Calculated properties

Cs₄V₂S₅ (#8); DFT (PBEsol); shortest bond length from V to its first coordination sphere 2.156 Å; maximum first-shell bond length around vanadium 2.181 Å
V3O4 (Fd-3m), +2.4% biaxial strain in the (001) plane; DFT (PBEsol) (remark: doubtful: the cells may be in different spin or electronic states, so their differences needn't come from the stated change); shortest bond length from V to its first coordination sphere 1.925 Å
VMnAg₅ (#8); DFT (PBEsol) (remark: not the ground state); shortest bond length from V to its first coordination sphere 2.800 Å; maximum first-shell bond length around vanadium 2.908 Å